First-principles data

compound & symmetry & method & compression modulus [GPa] \\
\hline
Y$_{3}$CrO$_{6}$ & R-3 & r²SCAN+U & 161 \\
Co$_{2}$SnP & Pmmn & DFT (r2SCAN) & 164 \\